trigonal InPt2Te3 (P-3m1) by LDA → lowest zone-center optical phonon frequency (negative if imaginary) 63.11 1/cm